Simulation summary

r²SCAN predicts that Sr3As2P (P-62m) has a mean electron effective mass of 0.22 m_e. r²SCAN predicts that AlNbO$_{8}$ScTa (Cm, No. 8) has a mean electron effective mass of 1.21 m_e. GGA-PBEsol predicts that AsNa$_{3}$PSbSr$_{3}$ (P-6, No. 174) has a mean electron effective mass of 0.15 m_e. r2SCAN+SOC predicts that BiS$_{3}$Sc (P2$_{1}$/m, No. 11) has a mean electron effective mass of 0.79 m_e. rVV10 predicts that a 2D form of nickel disulfide (P2$_{1}$/c, No. 14) (1 layer) has a mean electron effective mass of 0.90 m_e. GGA-PBEsol gives AgAuCs$_{3}$I (C2/c, No. 15) (remark: doubtful) a mean electron effective mass of 0.77 m_e. r2SCAN+rVV10 predicts that a 2D form of Br$_{3}$LiSn (Cmc2$_{1}$, No. 36) (1 layer) has a mean electron effective mass of 0.54 m_e. LDA gives a 2D form of AuBrGaI$_{3}$ (P1, No. 1) (1 layer) a mean electron effective mass of 1.62 m_e. r2SCAN+SOC gives BiPSr$_{2}$Zn (P2$_{1}$/m, No. 11) (remark: doubtful) a mean electron effective mass of 0.52 m_e. GGA-PBEsol gives ordered Cd$_{0.5}$Zn$_{0.5}$S$_{0.75}$Se$_{0.25}$ (Cm, No. 8) a mean electron effective mass of 0.13 m_e. EV93 predicts that LaTlI (P-3m1) has a mean electron effective mass of 0.92 m_e. HLE17 gives HgIn4P4S (R3m) a mean electron effective mass of 0.07 m_e.